First-principles data

Sc,V-codoped polar orthorhombic HfO2 (Pca2₁) with 6.25% Sc and 6.25% V on the cation sites, zero external stress, random alloy modelled by one Hf28Sc2V2O64 SQS
functional: DFT-PBEsol
remark: not checked against measurements
lattice parameter a: 5.244 angstrom
b-axis lattice constant: 4.992 angstrom
cell parameter c: 5.037 angstrom

cubic La2O3 (Ia-3), interstitial Pd
functional: G0W0@r2SCAN + r2SCAN relaxation energies
remark: a lower state may be missing; the guest may have taken a host atom's site; less sure for a partly filled d or f shell; r2SCAN misplaces the host's 4f levels; the host's gap may be too narrow; not converged with the cell's size; not checked against measurements
ε(0/2-) − E_v: 4.41 eV

intermediate in the aqueous cleavage of the Si-H bond of Si(SiH3)3-H (a cluster model of silicon) by HF, 6 further explicit waters, etchant at 1 mol/L, associative path; at this point: adduct
functional: ωB97M-V/SMD//B3LYP-D4
Si–H(leaving group) Wiberg bond index: 0.90
charge of the central Si in Knizia's intrinsic atomic orbital scheme: 0.34 e
IAO charge on the leaving H: -0.15 e
Si-F WBO (newly formed bond): 0.26

2H-MoSe2 (P63/mmc) with Cl on 6.25% of the Se sites (2.0×10²¹ cm⁻³), bulk layered crystal, periodic array of neutral dopants, at the undoped r2SCAN+rVV10 lattice, site symmetry 3m, no spin-orbit coupling
functional: TASK on r2SCAN+rVV10 geometries
remark: not checked against measurements; another form is close in energy, and other methods may prefer it; its carriers are neither clearly free nor bound
energy of the conduction-band valley on the K→H line at 0.25 of its length relative to the CB minimum, undoped host: 0.032 eV
K valley depth below the valence band maximum (undoped host): 0.330 eV
variation with doping of the valence-band valley depth at K below the VB maximum: -0.032 eV

acac loss from adsorbed Ru(acac)2(CO)2, giving Ru(acac)(CO)2* and acac*, over Ru(0001) at a precoverage of 5.7 NH per nm², 1.59 nm² cell, acac: acetylacetonate
functional: RPBE//rev-vdW-DF2
remark: DFT didn't follow the whole path; the reactant is unbound in this method, so this means little
forward activation barrier from the adsorbed reactant: 0.72 eV

fcc Au with K in place of Au at its Σ7 (321)[-111] symmetric tilt grain boundary, one K per 0.32 nm² of grain boundary, 0 K tensile test along the boundary normal without Poisson contraction, 44-site bicrystal, smallest width 5.1 Å, boundary separation 12 Å, strain referenced to the pristine bicrystal length, tensile positive
functional: RPBE
remark: not fully relaxed
normal stress σ at a strain of 21.75%: 3.2 GPa
normal stress σ at a strain of 22.5%: 3.2 GPa
normal stress σ at a strain of 24%: 3.0 GPa
normal stress σ at a strain of 27%: 2.9 GPa
normal stress σ at a strain of 30%: 3.1 GPa

bare Ir(111), intact adsorbed SiH3, coverage 0.98 per nm²
functional: r2SCAN on r2SCAN+rVV10 geometries
remark: at best metastable, as a reacted form is lower
work function with the adsorbate present: 5.64 eV

monoclinic hafnium oxide (P21/c, no. 14), Ta-for-Hf substitution neighboring a Lu-for-Hf substitution (Ta_Hf–Lu_Hf), charge -1, spin 1/2, about C1 symmetry, nucleus: Hf with 7 O at 2.04 to 2.24 Å, 3.41 Å from the atom with the most spin
functional: PBEsol on HSE06 geometries
Voronoi atomic spin population ρ: 0.013 electrons

clean (001) surface of InAs in the β2(2×4) structure, reaction Si2H6(g) → SiH3* + SiH3* (dissociative adsorption; SiH3 goes to the In atom and SiH3 to the As atom) at a threefold atom at the trench's edge and the dimer atom that it bears (bare In and bare As), surface supercell of 2.96 nm²
functional: HSE06-D3(BJ)//r2SCAN+rVV10
remark: r2SCAN+rVV10 missed its lab check on barriers
ΔE‡ (from the adsorbed state): 1.55 eV
transition-state energy relative to the separated reactants: 0.75 eV
overall activation energy, largest rise from any state to a later one: 1.55 eV

transition state of the gas-phase reaction MoH2Cp2 + Si(CH3)(OSiH3)3 → MoH2(CH3)Cp + Si(OSiH3)3(cyclo[CHCHCHCHCH]), singlet path, step 1 of 2; second reactant: a molecular model of a methyl; surface modeled: a low-k organosilicate
functional: ωB97X-D3(BJ)
Si–C separation for the bond created by the reaction: 3.01 angstrom
bond order (Mayer) of the Si–C bond formed on going from reactants to products: 0.07

rhombohedral perovskite lanthanum aluminate, Sb_i migration, path: the lowest for long-range travel, charge +3
functional: DFT-HSE06
remark: rough, as the host's stress is far from linear; a rival form or path lies close; an unconfirmed saddle; not checked against measurements
pressure derivative of the migration barrier, dE_m/dP: 6.2 Å^3
rate of change of the diffusion barrier with equibiaxial tensile strain in the (001) plane: -130 meV/%
(∂E_m/∂ε)_min over orientations, uniaxial stress along [100], tension positive: -89 meV/%
upper limit over orientations of the slope of hopping barrier versus tensile strain, uniaxial loading along [100]: 44 meV/%

α-Al2O3(0001) slab with a fluorinated surface holding 15.3 F per nm², ligand transfer F* + AlCl(CH3)2 → CH3* + AlFCl(CH3), which hands CH3 to a top Al atom (originally bonded to 3 O and 3 F; already with 1 CH3 in place of as many F), cell area 1.37 nm²
functional: rev-vdW-DF2//r2SCAN+rVV10
remark: not checked against measurements
E_ads before reaction (negative = bound): -0.39 eV
energy change of reaction at infinite separation of reactants and products, using the lowest-energy form of the surface found: 1.20 eV

indium oxide (Ia-3, no. 206), cubic bixbyite under relaxed (011)[100] shear
functional: DFT-r2SCAN
τ_true(γ = 21%): 12.2 GPa
τ_true(γ = 22.8%): 12.8 GPa
τ_true(γ = 24.5%): 13.1 GPa
τ_true(γ = 28%): 12.7 GPa

(0001) face of beta-Si3N4 carrying 6.0 NH2 and 6.0 NH groups per square nanometer, etch step (*N)2Si(OH)2 + HF(g) → (*N)SiF(OH)2 + *NH (HF breaking the Si-N back bond; once the site has reacted with 1 H2O; the site also has a dative bond to *NH2), in-plane cell area of 1.50 nm²
functional: r2SCAN+rVV10
remark: includes the relief of any strain from the step before; other bonds change too
zero-point energy correction to the reaction energy relative to the separated reactants: 0.05 eV

Zn2SnO4 (P4122) with W on 6.25% of the Sn sites (7.7×10²⁰ cm⁻³), periodic array of neutral dopants, at the undoped r2SCAN lattice, no spin-orbit coupling
functional: LAK on r2SCAN geometries
remark: not checked against measurements; dopant states pin the Fermi level, so the carrier count is an estimate
W contribution to the conduction band minimum: 1.0 %
energy of the minority-spin conduction band edge relative to the majority-spin edge: 0.008 eV

single Ir impurity atom in amorphous BN with sp² bonding, net charge +1, Fermi energy at midgap, cell average over ground-state sites
functional: DD-PBE0 on r2SCAN geometries
remark: not checked against measurements; the glass is a bond-switching model; the guest binds to a flaw of the glass in some cells; the glass settled further in some cells
E_sol vs. isolated Ir atom: -3.76 eV

perovskite BaZrO3 with 1 Al for Zr and 1 interstitial H in 8 formula units, lowest arrangement found, stress-free, space group P1, pseudocubic axes a ≤ b ≤ c, single domain at 0 K and fixed strain
functional: DFT-PBEsol
remark: not checked against measurements; functionals disagree on whether it's polar; the cell is polar, so this may be a frozen ferroelectric's response
ε_r along c between E = −1 and +1 MV/cm: 52.3
induced polarization at 1 MV/cm in the stiffer direction along the c axis: 4.49 μC/cm2
stored energy density at 1 MV/cm along c (stiffer field polarity): 2.23 J/cm³
change in c-axis polarization on applying 1 MV/cm along c with the softer polarity: 4.60 μC/cm2
U_stored (E = 1 MV/cm, E ∥ c, softer polarity): 2.30 J/cm³

gas-phase protolysis SiH(N(CH3)2)3 + CH3OH → Si(N(CH3)2)3(OCH3) + H2
functional: PBE0-D3(BJ)//ωB97X-D3(BJ)
remark: the same calculation in ωB97M-V missed its lab check on activation energies
singlet TS enthalpy relative to isolated reactants (T = 298 K): 118.3 kJ/mol

a-In–Ga–Zn–O with cation ratio In:Ga:Zn = 1:3:6, Zn atom (with a share of the trapped electrons; neighbours O at 1.97, 2.08 and 2.19 Å; nearest metal Ga at 2.56 Å; 1.3 Å from the defect) at an O vacancy (charge 0; the missing O was bonded to 1 Ga and 2 Zn; nearest metals Zn at 1.3 Å, Ga at 1.6 Å, Ga at 2.8 Å, Zn at 2.9 Å and Zn at 3.4 Å)
functional: r2SCAN ΔSCF
remark: not checked against measurements; a learned potential made the glass
Zn 2p core-level binding energy shift relative to the Zn average in the defect-free film: 0.05 eV

Se vacancy with one F atom added, near the a-Al2O3/ML-WSe2 interface, 1.6 Å inside the WSe2 monolayer, measured from interface 1
functional: HISS
remark: one site in one model; a metastable level in HSE06; the same calculation in HSE06 missed its lab check
E_t − E_V (+1/0, ML WSe2): 0.71 eV

a-Ga-Zn-O (cation ratio Ga:Zn = 1:1), O atom (bonded to 3 Ga; 2.95 Å from the defect) at an O vacancy (charge +2; the missing O was bonded to 2 Ga and 1 Zn; nearest metals Ga at 1.9 Å, Zn at 2.0 Å, Ga at 2.7 Å, Ga at 3.3 Å and Zn at 3.4 Å)
functional: DFT-r2SCAN
remark: such values missed their lab check; a learned potential made the glass
C_Q(¹⁷O): 5.95 MHz
electric-field-gradient (EFG) asymmetry η: 0.49

tetragonal (P42/nmc) ZrO2 with Ba on 3.12% of the cation sites and Nb on 6.25% of the cation sites, stress-free, one quasi-random Zr29Nb2BaO64 cell
functional: r2SCAN+rVV10
remark: this method missed its lab check
energy difference from the polar Pca2_1 phase, E − E(Pca2_1): 15.9 meV per formula unit

a-In-Ga-O (cation ratio In:Ga = 1:1), O atom (bonded to 2 In and 1 Ga; 3.06 Å from the defect) at an O vacancy with one H 3.2 Å away (charge -1; as H on metal; the missing O was bonded to 1 In and 2 Ga; the metals nearest to the vacant site are In at 1.7 Å, Ga at 1.7 Å, Ga at 2.2 Å, Ga at 2.6 Å and Ga at 3.5 Å)
functional: DFT-r2SCAN
remark: not checked against measurements; a learned potential made the glass; metals trap two of the electrons, and in HSE06 such forms are almost never as stable as charge +1; includes a lasting rearrangement of the glass; without the cell's charged background, about 0.2 eV higher per unit of positive charge; with the core hole its sign may differ
initial-state O 1s binding energy relative to the average for oxygen in the defect-free film: -0.45 eV
O 1s binding energy shift in the initial-state approximation, relative to the same atom without the defect: 0.10 eV

α-quartz silica (P3221, no. 154), F interstitial defect (F_i), overall spin moment 0 μB when the defect charge is +1, 1 μB when it is 0, metastable arrangement when it is +1
functional: DFT-r2SCAN
remark: the same atoms are lower as another defect; one charge would lose its carrier to a band; such values missed their lab check
reorganisation energy λ for q = 0, starting at the q = +1 equilibrium geometry: 5.06 eV

(100) LiF, ligand transfer F* + BCl3 → Cl* + BFCl2, which hands Cl to a top Li atom (originally bonded to 5 F), cell area 1.18 nm²
functional: rev-vdW-DF2//r2SCAN+rVV10
remark: not checked against measurements
E_ads before reaction (negative = bound): -0.61 eV
ΔE (separated reactants → separated products): -0.19 eV
energy of reaction from the isolated reactants to the adsorbed products, without desorption: -0.42 eV
reaction energy of the product desorption step: 0.23 eV

germanium, Ge vacancy neighboring Ga on a lattice site (Va_Ge–Ga_Ge), most stable configuration of each charge state
functional: DFT-r2SCAN
remark: the spin is unsure
lowest principal value of the force dipole tensor at defect charge q = -1, Fermi level at the top of the valence band (positive when it dilates the crystal): -8.1 eV
elastic dipole tensor, middle principal component, q = -1, E_F at VBM, positive if the defect expands the lattice: -4.5 eV
largest eigenvalue of the defect force-dipole tensor at charge -1, with the Fermi level at the valence band edge (positive when the defect expands the lattice): -4.5 eV

the gas-phase ligand exchange ZrF4 + BCl3 → ZrClF3 + BCl2F
functional: ωB97X-D3(BJ)
molar reaction entropy Δ_rS at T = 298 K and p = 1 bar: 20.5 J/(mol K)
change in zero-point energy on reaction: 2.0 kJ/mol

interstitial oxygen near the interface of an Al2O3 layer on Ga-terminated GaAs(001), 2.4 Å into the GaAs from interface 2, the lower cation-terminated (001) face of GaAs against Al2O3, bonded to 1 As + 1 Ga at charge 0, bonded to 4 Ga at charge -2
functional: DFT-HSE06
remark: one site in one model; its depth differs with its charge
net spin magnetic moment in charge state -2: 0.00 Bohr magnetons
shortest bond distance from the O atom, to a neighbouring Ga, charge state -2: 1.992 angstrom
partial charge of the oxygen atom from intrinsic atomic orbitals, charge state -2: -0.80 e

monoclinic zirconia, Hf-for-Zr substitution neighboring a Ge-for-Zr substitution (Hf_Zr–Ge_Zr), charge +1, spin 1/2, about C1 symmetry, nucleus: Zr with 7 O at 2.03 to 2.22 Å, 2.22 Å from the atom with the most spin
functional: DD-PBE0 on HSE06 geometries
⁹¹Zr quadrupole coupling constant C_Q: -35.9 MHz
Voronoi atomic spin population ρ: -0.011 electrons

a-InGaZnO4 with OH coverage of 6.9 nm⁻², N atom (bonded to 2 C and Hf; N-C 1.45 Å, N-Hf 2.08 Å) of intact adsorbed Hf(NEtMe)4, adsorbed at a surface density of 0.43 × 10¹⁴ per cm²
functional: r2SCAN ΔSCF on r2SCAN+rVV10 geometries
remark: its lab check passed, but had no case like this; one small patch, and a learned potential made the glass; the surface is metastable, as it has a lower form; at best metastable, as a reacted form is lower
N 1s BE (vs. E_vac of the adsorbate-free surface, one-point calibration to experiment): 402.21 eV

gallium antimonide, vacant Sb site neighboring a Be-for-Ga substitution (Va_Sb–Be_Ga), most stable configuration of each charge state
functional: DFT-HSE06
remark: not checked against measurements
relaxation volume in charge state 0: -25.2 Å^3
minimum dE_f/dε over defect orientations for biaxial tensile strain in the (001) plane, charge state 0: 64 meV/%
upper bound over defect orientations of the formation energy change per unit tensile biaxial strain in the (001) plane, defect charge 0: 164 meV/%
strain derivative of the defect formation energy for uniaxial stress along [110] (tensile strain positive), charge state 0, minimum over defect orientations: 10 meV/%
dE_f/dε for uniaxial stress ∥ [110] (ε > 0 in tension, q = 0, max. over orientations): 148 meV/%

dissociation of adsorbed CoCl2 into adsorbed CoCl and Cl on Co/Si-terminated CoSi(100) with 5.1 preadsorbed I atoms per nm², A = 1.17 nm²
functional: harmonic transition-state theory on rev-vdW-DF2
remark: this method missed its lab check on clean surfaces' barriers; the layer rearranges into a higher form than its reference, and a lower one may exist; the search may have missed a lower arrangement of the layer
lg(k_fwd/s⁻¹) at 200 °C: 7.1
lg(k_fwd/s⁻¹) at 300 °C: 8.0
lg(k_fwd/s⁻¹) at 400 °C: 8.6
log10 of the reverse rate constant in s⁻¹ at 300 °C, per site at unit coverages: 8.3
log10 of the reactive uptake coefficient at 300 °C, excluding site blocking by the layer: 0.0